First-principles data

Within RPBE, LiPd₇(111) surface (space group #225) is found to have an adsorption energy of H by RPBE of -0.55 eV.

BaNi₂Cu₃(110) surface (space group #63) was studied in RPBE (remark: relaxed again to a volume 8% larger than its try's), where its adsorption energy of H by RPBE equals -0.53 eV.

Within RPBE, Zr₅ZnSn₃(10-10) surface (space group #193) is found to have an adsorption energy of H by RPBE of -0.90 eV.

Heusler Fe₂TiGa(311) surface was studied in RPBE, where its adsorption energy of H by RPBE equals -0.63 eV, its adsorption energy of CH3 by RPBE equals 0.57 eV and its adsorption energy of H less that of CH3 by RPBE equals -1.20 eV.

BaCu₄As₂(0001) surface (space group #166) was studied in RPBE, where its adsorption energy of H by RPBE equals -0.50 eV.

Within RPBE, the (131) surface of Mn5B6 (space group Cmmm) is found to have an adsorption energy of H by RPBE of -0.37 eV, an adsorption energy of Cl by RPBE of -0.45 eV and an adsorption energy of H less that of Cl by RPBE of 0.08 eV.

Within RPBE, Co₂ZnSi(110) surface (space group #225) is found to have an adsorption energy of H by RPBE of -0.58 eV, an adsorption energy of OH by RPBE of 0.20 eV and an adsorption energy of H less that of OH by RPBE of -0.78 eV.

Within RPBE, the (111) surface of Ni23B6 (space group Fm-3m) is found to have an adsorption energy of H by RPBE of -0.555 eV, an adsorption energy of CO by RPBE of -1.69 eV and an adsorption energy of H less that of CO by RPBE of 1.14 eV.